{"formula": "SrAuF", "sg": "P4/nmm, No. 129", "xc": "HSEsol", "magnetic moment [μB per atom]": 0.0}
{"formula": "Sr3CdO4", "sg": "R-3m, No. 166", "xc": "r2SCAN+rVV10", "magnetic moment [μB per atom]": 0.0}
{"formula": "Hf2AlC MAX phase", "sg": "P63/mmc", "xc": "r2SCAN", "magnetic moment [μB per atom]": 0.0}
{"formula": "Mn3Si2O5(OH)4", "sg": "P31m, No. 157", "xc": "PBE", "magnetic moment [μB per atom]": 0.3}
{"formula": "Lu3Ru9Be2B4", "sg": "P6/mmm, No. 191", "xc": "r2SCAN", "magnetic moment [μB per atom]": 0.1}
{"formula": "ZrVP", "sg": "Pnma", "xc": "PBEsol", "magnetic moment [μB per atom]": 0.0}
{"formula": "YNiGe2", "sg": "Cmcm, No. 63", "xc": "r2SCAN", "magnetic moment [μB per atom]": 0.0}
{"formula": "As2Se2S", "sg": "R-3m, No. 166", "xc": "r2SCAN+rVV10", "magnetic moment [μB per atom]": 0.0}
{"formula": "Na2ScInBr6", "sg": "P-3, No. 147", "xc": "r2SCAN+rVV10", "magnetic moment [μB per atom]": 0.0}
{"formula": "TaAl2", "sg": "P63/mmc, No. 194", "xc": "r2SCAN", "magnetic moment [μB per atom]": 0.0}
{"formula": "BaBe2P2", "sg": "P-3m1, No. 164", "xc": "r2SCAN+rVV10", "magnetic moment [μB per atom]": 0.0}
{"formula": "BiZnO2Cl", "sg": "P4mm, No. 99", "xc": "HSE06+D3", "magnetic moment [μB per atom]": 0.0}